Computed values

Crystal & Space group & System & Theory & Result \\
\hline
monoclinic Co$_4$NiPtRu$_2$ & P2/m & (010)-plane biaxial strain: -3% & PBE & lattice constant a 4.328 angstrom; lattice parameter b 2.670 angstrom; lattice constant c 8.393 angstrom; calculated density 12.00 g cm⁻³; avg. NN distance r$_{NN}$ 2.483 angstrom; min. Pt–1NN distance 2.543 angstrom \\
rhombohedral O$_6$Pb$_2$SnTi & R3m & - & PBE & lattice constant a 5.739 angstrom; lattice constant c 14.19 angstrom; calculated density 8.334 g cm⁻³; avg. NN distance r$_{NN}$ 2.089 angstrom \\